{"compound": "IGZO", "space_group": "P2/m", "system": "O self-interstitial (O(i)), with its cations ordered, net spin 1 μB at charge -1 and 0 μB at charge -2", "method": "hybrid DFT (HSE06)", "remark": "one charge is never the lowest (negative U); such energies were too low in their lab check", "vertical excitation energy from the defect level to the CBM, initial charge state -2 [eV]": 2.01, "vertical emission energy for radiative hole capture at charge state -2 [eV]": 1.01}